CdVO3Cl (space group No. 62), (1 0 0)-oriented surface by r2SCAN+rVV10 → semilocal electron affinity 5.89 eV, semilocal ionisation energy 8.84 eV
LaMgGa4 (space group No. 191) by r²SCAN → shear modulus 34 GPa, Young's modulus 88 GPa